Within DFT (r2SCAN), Ca₂Au in I4/mmm, tetragonal is found to have an E_f of -0.59 eV/atom.
Within r2SCAN+rVV10, Co₂NiIn₂ in R3m, rhombohedral (remark: doubtful: it includes the strain energy of another functional's geometry) is found to have an E_f of 0.15 eV/atom.
Mg4ZnSe5 in R3m was studied in DFT (PBEsol), where its E_f equals -1.09 eV/atom.
Within MS2, ZrCuSn in P63mc (remark: doubtful: it includes the strain energy of another functional's geometry) is found to have an E_f of -0.51 eV/atom.
KGaO₂ in Pna2₁, orthorhombic was studied in DFT (LDA) (remark: doubtful: it includes the strain energy of another functional's geometry), where its E_f equals -2.06 eV/atom.
Within SCAN+rVV10, PbSi₅ in Imm2, orthorhombic is found to have an E_f of 0.17 eV/atom.
Within DFT (PBEsol), MgHg₃S₂Te₂ in Pm, monoclinic is found to have an E_f of -0.34 eV/atom.
Within hybrid DFT (HSE06), Sc₃Ru₂Au in P4/mmm, tetragonal is found to have an E_f of -0.85 eV/atom.
MgScCo₃Ni in R3m, rhombohedral was studied in PET-OMat-S (machine-learned potential), where its E_f equals -0.26 eV/atom.
Sn₂Ge₂SSe₂Te in Pmm2, orthorhombic was studied in MS-B86bl (remark: doubtful: it includes the strain energy of another functional's geometry), where its E_f equals -0.16 eV/atom.
Within BLYP, V2Nb2CN3 in P4mm (remark: doubtful: it includes the strain energy of another functional's geometry) is found to have an E_f of -0.78 eV/atom.
CdZn₂PBr₃ in Pm, monoclinic was studied in optPBE-vdW, where its E_f equals -0.82 eV/atom.
Within DFT (PBEsol), NaGaPbO₄ in I4̄, tetragonal is found to have an E_f of -1.36 eV/atom.
Sr2CuO2F2 in I4/mmm was studied in hybrid DFT (HSE06), where its E_f equals -2.65 eV/atom.
Within PET-OMAD-S (machine-learned potential), CdSiN₂ in R3̄m, rhombohedral is found to have an E_f of 0.40 eV/atom.
Within hybrid DFT (HSE06), Ba₂RuZnN in P4/mmm, tetragonal is found to have an E_f of -0.26 eV/atom.